| Formula | System | Theory | Remark | Quadrupole coupling C_Q of ¹⁷O [MHz] |
|---|---|---|---|---|
| amorphous In-Ga-Zn oxide (In:Ga:Zn = 2:2:1) | O atom (bonded to 2 Ga and 1 Zn; 3.33 Å from the defect) at interstitial H (charge +1; as a hydroxyl; nearest metals Ga at 2.3 Å, Zn at 2.5 Å, Zn at 2.9 Å, In at 3.0 Å and In at 3.1 Å) | LAK on r2SCAN geometries | such values missed their lab check; a learned potential made the glass | 5.21 |